Formula, Case, Method, Outer atoms move out from slab middle (Zn) [Å], Outer atoms move out from slab middle (O) [Å]
α-Zn3P2O8, "(001) facet, terminated by ZnO over O", r²SCAN, -0.81, -0.32